Simulation summary

freestanding Hf0.5Zr0.5O2 membrane with (110) faces and 8 cation layers, derived from the monoclinic P21/c polymorph, cations ordered in alternating Hf and Zr planes, 1 HF per surface, in-plane cell area 38 Å² by r²SCAN+rVV10 (remark: not checked against measurements; sensitive to the arrangement of H) → mean bond length of F bound to 1 cation (at the face with the higher vacuum level) 1.94 Å, mean Bader charge of F bound to 1 cation (at the face with the higher vacuum level) -0.73 e, ⟨M–O⟩ bond length of 3-coordinated O at the higher-vacuum-level termination 2.10 Å, average Bader charge of O bonded to 3 cations at the surface with the higher vacuum level -1.30 e, average bond length of OH bonded to 2 cations on the surface with the higher vacuum level 2.15 Å, average Bader charge q(OH) at sites with 2 nearest-neighbour cations on the face of higher vacuum level -0.68 e
freestanding (100)-oriented film of rocksalt GaN (Fm-3m, 8 cation layers thick), 2×2 in-plane cell, uptake of 2 HF per face per 36 Å² by r²SCAN+rVV10 (remark: not checked against measurements; the film left that phase as it relaxed, and what it became depends on the search) → average bond length of surface F bonded to 1 cation 1.78 Å, average atoms-in-molecules (AIM) charge per surface F atom bonded to 1 cation -0.74 e, average bond length of 4-fold coordinated surface N 1.96 Å, Bader partial charge averaged over surface nitrogen atoms bridging 4 cations -1.61 e, average metal–NH bond length of surface μ_3-NH 1.98 Å, Bader group charge averaged over surface NH species with 3-fold cation coordination -1.03 e